Formula; Space group; Method; Result
LiCuS; P4/nmm; DFT (PBEsol); share of the other modes' expansion at 300 K that stiffening modes cancel, by PBEsol 0.0 %
Gd2AsF3; P-3m1, #164; r2SCAN meta-GGA; "density 7.87 g/cm³; energy above competing phases 132 meV/atom; cohesive energy 5.65 eV/atom"